Computed values

CrLaF$_{6}$ (#225), (001) facet, 4.2 Å thick film | r2SCAN meta-GGA | surface energy per unit area: 0.69 J m-2
Cr$_{3}$Si$_{4}$ (#139), (110) facet, 10.7 Å thick film | DFT-LDA | work function Φ: 4.71 eV
ordered Hf$_{0.5}$Zr$_{0.5}$Sn$_{3}$S$_{8}$ (#8) | rev-vdW-DF2 | volume per atom: 22.9 Å³/atom
BeAg2SnSe4 (I-42m), Cu substituting for Be, 1 in 4 | DFT (PBEsol) | energy of substitution: 1.05 eV
Ti2Cl3I3 (Amm2), neutral Xe interstitial, 32-atom cell | rVV10 | maximum host-atom displacement Δr$_{max}$: 1.312 Å
Ba2Cu2O3 (C2/m), (100) surface, 19.4 Å film | r²SCAN+D4 | theoretical E$_{g}$^dir: 2.261 eV
Nb3Co4Ge4 (Immm) | MACE-MPA-0 (machine-learned potential) | volume per atom: 14.1 Å³/atom
InFrO$_{2}$ (#122), (110) facet, 6.7 Å thick film | HISS | electron affinity (EA): 2.35 eV
Pd$_{6}$LuNaO$_{8}$ (#200), neutral Na-on-Pd antisite (Na$_{Pd}$), 32-site supercell, all Δμ = 0 relative to the elemental phases | DFT (PBEsol) | formation enthalpy: -1.24 eV
scheelite-type VScO$_{4}$ (#88), In incorporated on the Sc sublattice (In$_{Sc}$), 1-in-4 replacement | HSE06 hybrid DFT | a: 4.847 Å | c-axis length: 10.75 Å | doped-site bond distance d$_{avg}$, averaged over the 8 nearest neighbours: 2.271 Å | ΔV/V (per-atom volumes): 1.341 %
AuPd$_{2}$Zr (#139) | DFT (PBEsol) | formation energy: -0.76 eV per atom
Rh$_{5}$V$_{4}$ (#139), (100) facet, 8.0 Å thick film | HSE12 | density of states N(E) averaged over approximately E$_{F}$ ± 0.2 eV: 0.777 states/eV per atom